Computed values

Within r2SCAN, Pt2B in P4/mmm is found to have a density of states within about 0.4 eV of the Fermi level of 0.268 states/eV per atom, a shear modulus (Hill average) of 81.89 GPa, a Young's modulus (Hill average) of 223.3 GPa and a Poisson's ratio (Hill average) of 0.364. Cu2PtNiAl4 in Fmm2 was studied in HSE06, where its density of states within about 0.4 eV of the Fermi level equals 0.191 states/eV per atom. Within PBEsol, Pd2AgCu3 in I4/mmm (I4/mmm-ordered, unlike-pair fraction 56%) is found to have a density of states within about 0.4 eV of the Fermi level of 0.313 states/eV per atom and an energy relative to the P4/mmm order of -5.606 meV/atom. Within r2SCAN, NiBi2O6 in P42/mnm (spins alternating (001) planes) is found to have a density of states within about 0.4 eV of the Fermi level of 0.326 states/eV per atom, a largest spin moment on one atom of 1.592 μB and an energy relative to the ferromagnetic start of 10.81 meV per Ni atom. Ta2IrAl3 in P63/mmc (at 4 GPa) was studied in r2SCAN, where its density of states within about 0.4 eV of the Fermi level equals 0.481 states/eV per atom. SrMnNiGe2 in C2 was studied in PBEsol, where its density of states within about 0.4 eV of the Fermi level equals 0.659 states/eV per atom, its spin polarisation near the Fermi level equals -11.40 % and its largest spin moment on one atom equals 2.224 μB. ordered Mg2PdGa0.5Al0.5 in P-62m was studied in r2SCAN (remark: doubtful: the k-mesh, or the interpolation on it, may be too coarse), where its density of states within about 0.4 eV of the Fermi level equals 0.270 states/eV per atom. CeIrCoSi2 in F222 was studied in N12, where its density of states within about 0.4 eV of the Fermi level equals 1.542 states/eV per atom, its spin polarisation near the Fermi level equals 36.60 % and its largest spin moment on one atom equals 0.574 μB.